Simulation summary

RePt₈ (space group I4/mmm) by GFN1-xTB (tight binding) (remark: without LO-TO splitting) -> ω_max(Γ) 131 cm-1
BaZnTe₂O₇ (space group Ama2), at 7.5 GPa by HSE06 -> computed band gap E_g 3.82 eV
W2Cu (space group P-3m1) by BEEF-vdW -> electronic density of states near the Fermi level (within about 0.2 eV) 0.702 states/eV per atom, average v_F 4.166 10⁵ m/s, ħω_p (directional average) 5.216 eV, basal-plane Drude plasma energy ħω_p 4.784 eV, bare c-axis plasma frequency ω_p,c 5.987 eV, mean ρ_0 × λ over crystal directions 9.488 10⁻¹⁶ Ω m²
KNa₂As (space group R3m) by SCAN -> computed smallest direct gap 0.314 eV
ZrRuI6 (space group P31m) by rVV10 -> bulk elastic modulus 17 GPa
Pb₂HgSnS₄ (space group Pmm2) by PBEsol -> formation energy per atom -0.40 eV atom⁻¹
MgSe (space group P4₂/mnm), biaxially strained by +1.6% in the (100) plane, cell otherwise fixed by GAM -> energy difference ΔE with respect to the unstrained lattice 3.959 meV/atom, average in-plane stress (σ_xx + σ_yy)/2 (tensile > 0) 1.391 GPa
Cd4SSe3 (space group Pm) by revTPSS -> V/N 28.2 Å3/atom
InSbSeTe₂ (space group C2/m), uniaxially strained by +3% along [010], zero transverse strain by HSE06+D3(BJ) -> computed smallest direct gap 0.355 eV, energy difference ΔE with respect to the unstrained lattice 6.317 meV/atom, applied uniaxial stress (σ > 0 for tension) 2.340 GPa
CuGePTe (space group R3m) by SevenNet-0 (machine-learned potential) -> lowest zone-centre optic mode frequency (negative when imaginary) 33.96 cm-1
MnTe₂ (space group P6₃/mmc) by SCAN (remark: not the ground state) -> magnetic moment 1.04 μB/atom
NbTeSe₄ (space group C2/c) by rVV10 -> electronic density of states near the Fermi level (within about 0.4 eV) 0.540 states/eV per atom, largest normal-mode wavenumber at the simulation cell's Brillouin-zone center 248.3 cm-1
Ti₂MoNbC₄ (space group P4mm) by PBEsol+DMFT -> computed band gap E_g 0.00 eV
MgSnS₂ (space group P6₃mc) by LDA -> V/N 23.6 Å3/atom
Mg3GeSe4 (space group I-42m) by r2SCAN -> density ρ 3.471 g/cc, mean NN distance 2.596 Å, lattice parameter a 6.046 Å, unit cell dimension c 12.08 Å, mean distance d_avg of the 4 nearest atoms from the Ge site 2.730 Å
CuAlO₂ (space group Pna2₁) by HSE06 -> lowest zone-centre optic mode frequency (negative when imaginary) 42.89 cm-1